Computed values

Ge4NbRu5 (#123) / HSEsol / theoretical band-gap energy: 0.0 eV
moly disulfide (#166) / hybrid DFT (HSE06) / theoretical band-gap energy: 0.0 eV
LuY5Bi6 (C2/m) / PET-OMAD-S (machine-learned potential) / modulus of rigidity (Hill average): 27.39 GPa / Young's modulus (Voigt–Reuss–Hill average): 70.69 GPa / isotropic Poisson ratio (VRH): 0.290 / polycrystalline longitudinal sound velocity: 3.289 km s⁻¹ / transverse elastic wave velocity in the polycrystal: 1.788 km s⁻¹ / Debye temperature from elastic constants: 190.6 K
TiZrVS6 (P3m1) / DFT (PBEsol) / magnetization M: 0.1 μB per atom